Calculated properties

1. the gas-phase reaction Ti(iPr)(OMe)3 → Ti(OMe)3 + iPr: a collision-limit estimate on ωB97M(2)//PBE0-D3(BJ) (remark: not checked against measurements) log10 k_∞ (s⁻¹), upper bound, 200 °C -3.3, log10 k_∞ (s⁻¹), upper bound, 300 °C 0.8, log10 k_∞ (s⁻¹), upper bound, 400 °C 3.7